{"compound": "bare Ru(0001)", "system": "reaction Hf(NMe2)4 → C8H23HfN4* + H* (by C-H scission; Hf(NMe2)4 = tetrakis(dimethylamido)hafnium) at a full inhibitor layer of benzotriazole (bound by benzotriazole → C6H5N3*; 1.9 per nm²), less one molecule per cell,, 1.57 nm² cell", "method": "r2SCAN+rVV10", "reacting C–H bond distance at the saddle point [Å]": 1.50, "reacting H–Ru bond distance at the saddle point [Å]": 1.71, "reacting C–Ru bond distance at the saddle point [Å]": 2.31}
{"compound": "bare W(110) surface", "system": "reaction Hf(NMe2)4 → C8H23HfN4* + H* (by C-H scission; Hf(NMe2)4 = tetrakis(dimethylamido)hafnium) at a full inhibitor layer of (dimethylamino)trimethylsilane (bound by SiMe3(NMe2) → SiC5H14N* + ½ H2; 2.0 per nm²), 1.48 nm² cell", "method": "r2SCAN+rVV10", "remark": "an unconfirmed saddle; the inhibitors move aside, over an unknown barrier", "reacting C–H bond distance at the saddle point [Å]": 1.65, "reacting H–W bond distance at the saddle point [Å]": 2.26, "reacting C–W bond distance at the saddle point [Å]": 2.54}